DFT results

## AuAlTe2 (R3m)
DFT-PBE results
volume: 32 Å³/atom

## Cs$_2$ClBr (P4/mmm)
PET-MAD-S 1.6 (machine-learned potential) results
volume: 38 Å³/atom

## HgZn$_5$Se$_2$Te$_4$ (P3m1)
DFT-PBE results
remark: doubtful: it includes the strain energy of another functional's geometry
formation energy: -0.4 eV/atom

## TaPtSe$_2$Te$_2$ (P2/m)
vdW-DF2 results
remark: doubtful: it includes the strain energy of another functional's geometry
formation energy: -0.2 eV/atom

## α-Si$_3$N$_4$, (0001) plane strained biaxially by +1.5%, remaining dimensions unchanged
DFT-PBEsol results
remark: doubtful
hole mass (harmonic mean over directions): 1.338 m_e

## Sc$_2$CO (R$\bar{3}$m)
DFT-PBEsol results
volume: 12 Å³/atom

## Pd$_2$Se$_3$S (P2$_1$), +1.5% (001) biaxial strain
DFT (r2SCAN) results
density of states within about 0.4 eV of the Fermi level: 0.315 states/eV per atom

## Ni$_2$OSI$_2$ (Pmm2), under +3.6% shear between [010] and [001]
LDA (VWN) results
density of states within about 0.2 eV of the Fermi level: 0.546 states/eV per atom

## Ge4SSeTe2 (C2/m)
DFT-PBE results
volume: 24 Å³/atom

## Zn$_2$HfGeO$_6$ (R3)
DFT-PBEsol results
formation energy: -2.2 eV/atom

## LaYAl$_2$O$_6$ (I$\bar{4}$2m), external pressure of 1.5 GPa
DFT-PBE results
theoretical band gap: 3.7 eV

## HfGe$_3$O$_8$ (I4/mmm)
DFT (LDA) results
remark: doubtful: it includes the strain energy of another functional's geometry
formation energy: -2.0 eV/atom